{"formula": "AlN", "case": "calcium–hafnium complex (Ca_Al–Hf_Al), charge -1, spin 1/2, about C1 symmetry, nucleus: Ca with 4 N at 2.19 to 2.24 Å, part of the defect, 3.11 Å from the atom with the most spin", "xc": "HSE06", "remark": "the isotropic part lacks core polarization", "smallest principal ⁴³Ca hyperfine interaction constant by absolute value [MHz]": 0.16, "principal ⁴³Ca hyperfine coupling of middle magnitude [MHz]": 0.48, "principal ⁴³Ca hyperfine coupling largest in magnitude [MHz]": -2.49}